DFT results

DFT (r2SCAN) run on monoclinic TiGeO4 (P21, #4), 2 + 2 superlattice finished: average distance from Ge to its 4 nearest neighbors = 1.746 Å, average distance from Ti to its 4 nearest neighbors = 1.811 Å
hybrid DFT (HSE06) run on monoclinic SiGe (P21, #4), 4 + 4 superlattice finished: average distance from Ge to its 4 nearest neighbors = 2.460 Å, average distance from Si to its 4 nearest neighbors = 2.397 Å
DFT (PBEsol) run on triclinic Cu4SnGeS6 (P1, #1), 2 + 2 superlattice finished: average distance from Ge to its 4 nearest neighbors = 2.294 Å